DFT results

| formula | space group | system | method | remark | result |
|---|---|---|---|---|---|
| Ga$_{2}$InNSb$_{2}$ | Cm | - | HSE06 | - | computed band gap 0.00 eV |
| stishovite (silica) | P4$_{2}$/mnm | - | r2SCAN | doubtful: it includes the strain energy of another functional's geometry | energy relative to the P3121 phase 135.0 meV/atom |
| AlNbO$_{6}$Pb$_{2}$ | P4/mmm | - | r2SCAN | - | average volume per atom 12.2 A^3/atom |
| Al$_{2}$RhZr | Cmcm | - | AM05 | - | density of states within about 0.2 eV of the Fermi energy 0.607 states/eV per atom |
| BaMgO$_{2}$ | P4/nmm | - | MACE-MPA-0+D3(BJ) (machine-learned potential) | - | frequency of the lowest Γ-point optical mode (negative values denote imaginary frequencies) 79.32 cm⁻¹ |
| RhTi$_{5}$ | P4/mmm | - | rSCAN | doubtful: it includes the strain energy of another functional's geometry | formation enthalpy -0.28 eV per atom |
| O$_{5}$PbTi$_{2}$ | C2 | - | r2SCAN | doubtful | conduction-band effective mass 1.91 mₑ |
| HfS$_{3}$TeZr | Cm | -0.75% (100) biaxial strain | HSE06+D3(BJ) | doubtful: the gap is so narrow that the bands may be crossed or inverted | computed direct gap E$_{g}$,dir 0.308 eV |
| Al$_{2}$AuBaGe | I4mm | - | SevenNet-0 (machine-learned potential) | - | average volume per atom 23.0 A^3/atom |
| Cd$_{2}$Mg$_{2}$SeTe$_{3}$ | P3m1 | - | r2SCAN | - | lattice constant a 4.520 Å; lattice parameter c 14.77 Å; calculated density 4.673 g/cm³; nearest-neighbor distance averaged over all atoms 2.747 Å; minimum distance from Se to its nearest neighbors 2.660 Å; maximum first-shell bond length around selenium 2.682 Å |
| Mn$_{4}$NiPt$_{3}$ | P4/mmm | - | MACE-MPA-0 (machine-learned potential) | - | average volume per atom 14.4 A^3/atom |
| Zn$_{2}$SnO$_{4}$ (zinc orthostannate) | Cmmm | - | MACE-MPA-0 (machine-learned potential) | - | formation enthalpy -1.63 eV per atom |
| CdS$_{3}$Te$_{2}$Zn$_{4}$ | R3m | - | HSE06 | - | lattice constant a 4.108 Å; lattice parameter c 50.43 Å; calculated density 4.904 g/cm³; nearest-neighbor distance averaged over all atoms 2.422 Å; minimum distance from Te to its nearest neighbors 2.589 Å; maximum first-shell bond length around tellurium 2.818 Å |
| MoVSi2 | P2/m | - | r2SCAN | - | average nearest-neighbor distance at the 12-coordinate Mo site 2.723 Å |
| MgRh$_{5}$ | R32 | at a pressure of 12 GPa | PBEsol | - | average volume per atom 13.2 A^3/atom |
| B$_{2}$NbTa | Pmc2$_{1}$ | - | r2SCAN | - | average volume per atom 11.3 A^3/atom |
| AuSbSn | P2$_{1}$3 | - | r2SCAN | - | average volume per atom 24.9 A^3/atom |
| Zr$_{2}$C (dizirconium carbide) | P4$_{2}$/mnm | - | r2SCAN | - | ab-plane electron-phonon resistivity at 300 K 29.87 μΩ·cm; c-axis ρ$_{e}$-ph at 300 K 23.48 μΩ·cm; λ 0.368; electron mean free path (EMFP) at 300 K 5.254 nm |
| Br$_{6}$Cs$_{2}$Mo | Fm-3m | - | PBEsol | - | average volume per atom 33.1 A^3/atom |
| HfN$_{4}$Ta$_{3}$ | Pmmm | - | PET-OMAD-S (machine-learned potential) | - | formation enthalpy -1.30 eV per atom |
| AsCa$_{2}$N$_{8}$P$_{3}$ | P1 | - | BEEF-vdW | - | mixing enthalpy with respect to Cc CaP$_{2}$N$_{4}$ and Cc CaAs$_{2}$N$_{4}$ 11.6 meV/atom |
| Al$_{4}$Ga$_{2}$LaZn | P4/mmm | - | r2SCAN | - | average volume per atom 19.3 A^3/atom |
| BiLiOSe | P4/nmm | -1.5% (001) biaxial strain | r²SCAN+D3(BJ) | - | strain energy per atom 4.181 meV/atom; ⟨σ$_{∥}$⟩ (tension positive) -2.586 GPa |
| InV$_{2}$W | P4/mmm | - | PBEsol | - | average volume per atom 15.5 A^3/atom |